First-principles data

* monoclinic RuAsSe (space group P21/c), (001) slab, 8.5 Å slab: DFT-HSE06 (remark: doubtful: it includes the strain energy of another functional's geometry) surface energy 0.98 J/m2
* trigonal FeCo3Ni8 (space group P-31m): DFT (LDA) total magnetic moment per atom 1.03 μ_B/atom
* rhombohedral Mg4Pt2Ag (space group R-3m): vdW-DF2 D(E) averaged from about 0.4 eV below to about 0.4 eV above EF 0.331 states/eV per atom
* tetragonal BaIrNiAs2 (space group I-4m2), (100) slab, 6.0 Å slab: PBEsol+DMFT largest lasting magnetic moment of any d shell in the paramagnetic regime 0.060 μ_B, largest equal-time local magnetic moment of any d shell 0.989 μ_B, effective mass enhancement 1.153